monoclinic V2O5 (C2) was studied in derived from perturbation theory for the dielectric response (r²SCAN), where its maximum principal refractive index n_max equals 2.66 and its largest principal Born effective charge of V equals 9.74 e.

Within r2SCAN, rhombohedral Li2BiSbSe2S2 (R-3m) (carriers: holes, per-atom: 0.1) is found to have a superconducting Tc at 0.1 holes/atom (r2SCAN) of 13.8 K, a superconducting Tc from an anisotropic r2SCAN calculation at a hole concentration of 0.1 per atom of 15.4 K, an electron-phonon coupling strength calculated with r2SCAN at a hole concentration of 0.1 per atom of 1.74 and a r2SCAN ωln for hole doping of 0.1 per atom of 8.1 meV.

Within Boltzmann equation in PET-MAD, on a structure that the potential relaxed and DFT didn't, hexagonal Ge3N4 (P63/m) (temperature: 300) is found to have a fractional contribution of the wave-like channel to κph at T = 300 K from the BTE using a machine-learning potential (MLP) of 0.45 %, a 4-phonon scattering normalised by total scattering for heat-transporting modes at 300 K (phonon Boltzmann equation, MLFF) of 5.5 %, a phonon mean free path at 50% cumulative lattice thermal conductivity at 300 K (BTE, machine-learning potential) of 82.8 nm, a κph(300 K) along a from Boltzmann transport with a machine-learned force field of 33.41 W/m·K, a κ_lat along the b axis at 300 K from the phonon Boltzmann equation with a machine-learned potential of 33.41 W/m·K and a κL along c at 300 K (MLIP-BTE) of 100.94 W/m·K.

Experiment gives TiO2 (Pbca) a refractive index of 2.7 (brookite) and a size of the birefringence of 0.117 (brookite, single crystal, at 589 nm, natural mineral, gamma minus alpha). brookite (TiO2) was studied in r²SCAN, on the structure from r²SCAN, of the electrons alone, at long wavelengths, where its n (r²SCAN) equals 2.523 and its Δn (r2SCAN) equals 0.118.

Rb2CdZn2Sn2Sb6 (I-42m) was studied in r2SCAN, where its formation energy per atom equals -0.26 eV/atom.

Within r2SCAN, rhombohedral In2Ga3O7 (R-3m) is found to have an energy width ΔE of the transparent range above the lowest plasmon resonance of 3.41 eV, a bandwidth of hyperbolic dispersion of 0.17 eV, a chroma of 31, a L* of 15, an a* value of 29 and a CIELAB b* of -13.

monoclinic La2FeInO6 (C2/m) was studied in r²SCAN+U, at 0 K, by one route, where its spontaneous electric polarisation (Ps) equals 0 μC cm⁻².

Measurements on Mg2Pb (Fm-3m) find a formation enthalpy of -12.6 kcal/mol, or -0.182 eV/atom. Within r2SCAN, antifluorite Mg2Pb is found to have a formation energy per atom of -0.17 eV/atom.

monoclinic ZnPdO3 (C2/m) was studied in r²SCAN+rVV10, where its formation energy per atom equals -0.94 eV/atom.

MoO3 (P-62m) (gap: G0W0) was studied in the Bethe-Salpeter equation (on r²SCAN's bands, from G0W0's gap), where its calculated first bright exciton energy (based on the G0W0 gap) equals 3.50 eV.

hexagonal LuGaO3 (P63cm) (temperature: 300) was studied in Boltzmann equation in PET-MAD, on a structure that the potential relaxed and DFT didn't, where its fractional contribution of the wave-like channel to κph at T = 300 K from the BTE using a machine-learning potential (MLP) equals 4.31 %, its 4-phonon scattering normalised by total scattering for heat-transporting modes at 300 K (phonon Boltzmann equation, MLFF) equals 4.0 %, its phonon mean free path at 50% cumulative lattice thermal conductivity at 300 K (BTE, machine-learning potential) equals 102.7 nm, its κph(300 K) along a from Boltzmann transport with a machine-learned force field equals 12.64 W/m·K, its κ_lat along the b axis at 300 K from the phonon Boltzmann equation with a machine-learned potential equals 12.64 W/m·K and its κL along c at 300 K (MLIP-BTE) equals 15.69 W/m·K.

orthorhombic Rb2Tl2HgMn5Te8 (Pba2) was studied in Boltzmann equation in r²SCAN+rVV10 (remark: without scattering by spins), where its highest-to-lowest directional ratio of lattice thermal conductivity κl at 300 K obtained by solving the BTE with r2SCAN force constants equals 1.97, its r2SCAN BTE phonon thermal conductivity κph in the direction of poorest heat conduction at 300 K equals 0.15 W/m·K and its average lattice thermal conductivity at 300 K (r2SCAN+rVV10) equals 0.23 W/m·K.

Within derived from AMSET without the carriers' screening of phonons (r²SCAN's bands fitted to HSE06's, with spin-orbit coupling), and from the phonons' Boltzmann equation (r²SCAN), orthorhombic Cu3TaTe2Se2 (Cmm2) (temperature: 300) is found to have a maximum n-type thermoelectric figure of merit at 900 K (κL scaled from 300 K) of 1.20.

V2B2C (R-3m) was studied in r2SCAN, where its ω_log (r2SCAN) equals 30.0 meV, its clean-limit London penetration depth (r2SCAN) equals 42 nm, its r2SCAN superconducting coherence length in the clean limit equals 16 nm, its spread of SC gap Δ(k) over the FS, r2SCAN equals 55 %, its λep⟨(ħω)²⟩ with the r²SCAN functional equals 1545 meV² and its μ₀H_c(0 K) equals 369 mT.

monoclinic LuCdF5 (P21/c) was studied in PBE0, where its ion-clamped dielectric constant equals 2.47, its lowest zone-centre optical mode frequency equals 51 1/cm and its highest Γ-point phonon frequency including LO–TO splitting equals 512 1/cm.

triclinic Mg4Ti3O10 (P-1) was studied in r2SCAN, where its shear modulus G equals 96 GPa and its E equals 244 GPa.

Within PBEsol, the (112) surface of tetragonal Ho4Sb3 (I4/mmm) is found to have a work function Φ of 3.74 eV.

rhombohedral Cu3AgSnP10 (R3m) was studied in HSE06, where its formation energy per atom equals -0.13 eV/atom.

Measurements on MoS2 (phase not stated) find a Young's modulus of 270 GPa (single and few-layer). 3R-MoS2 (R3m) was studied in r²SCAN+rVV10, where its shear modulus G equals 39 GPa and its E equals 96 GPa.

The (0001) surface of rhombohedral LiY3ZnAs4 (R3m) was studied in r²SCAN+rVV10, where its surface energy per unit area equals 0.90 J m⁻².

FeBe4Al (F-43m) was studied in PBEsol, where its mass per unit volume equals 3.74 g cm⁻³, its decomposition energy (negative if stable) equals -29 meV/atom and its electronic density of states at the Fermi level N(EF) equals 0.62 per eV per atom.

YB (P6/mmm) was studied in r²SCAN+rVV10, where its mass per unit volume equals 4.81 g cm⁻³, its cohesive energy equals 5.73 eV/atom and its electronic density of states at the Fermi level N(EF) equals 0.643 per eV per atom.

trigonal MgAgB (P-3m1) was studied in r2SCAN, where its cell volume per atom equals 13.9 Å³ per atom.

orthorhombic Ge3O3N2 (Cmc21) was studied in HSE06, where its calculated direct gap Eg^dir equals 4.31 eV.